Compound; Space group; Case; Functional; Result
GeSi3C; R-3m; -; r²SCAN; DOS near EF (about ±0.4 eV) 0.053 states/eV per atom
TiIr2; Cmmm; (100) surface, 3.8 Å film; GGA-PBEsol; vacuum work function 4.73 eV